compound & symmetry & system & theory & calculated band gap [eV] \\
\hline
trigonal MgCdZn2O4 & P3m1 & -0.75% (0001) biaxial strain & HSE06@PBE & 1.90 \\
tetragonal SrFe2PbO6 & P4/mmm & - & AM05 & 0.00 \\